First-principles data

formula; symmetry; case; functional; remark; result
PdNiSi2; P21/m; neutral Ni interstitial, 32-atom cell, from the pure elements; r2SCAN; doubtful: it includes the strain energy of another functional's geometry; E_form -0.15 eV
TiNiSi2; Pmmm; Fe-for-Ni substitution (Fe_Ni), 1/8 substitution; PBEsol; -; average DOS within approximately ±0.4 eV of the Fermi level 0.550 states/eV per atom
BaSrTa2N2O4; I-42m; -; PBEsol; -; "ρ_calc 8.435 g/cm^3; mean nearest-neighbor separation 2.174 Å; cell length a 5.708 Å; cell parameter along the c axis 8.204 Å; mean bond length at the Sr site for 8-fold coordination 2.776 Å; mean bond length at the Ba site for 8-fold coordination 2.809 Å"
LiCuS(11-20) surface; P6_3/mmc; 7.8 Å slab; revPBE+D3(BJ); -; EA 2.95 eV
Hf3ZrTi2N6; C2/m; -; r2SCAN; -; average DOS within approximately ±0.4 eV of the Fermi level 0.378 states/eV per atom
CdZnW2O8; P2; neutral O vacancy (site 1 of 4), 24-atom cell; HSE06@PBE; -; "calculated widest DOS gap near the Fermi level E_F 2.406 eV; calculated E_gap (HOMO-LUMO) 2.406 eV"
wurtzite aluminum monophosphide(11-20) surface; P6_3mc; 9.7 Å slab; LDA; -; ionisation energy 5.96 eV
TiWN2; P-6m2; C substituting for N, 25% C; PBEsol; -; average DOS within approximately ±0.4 eV of the Fermi level 0.402 states/eV per atom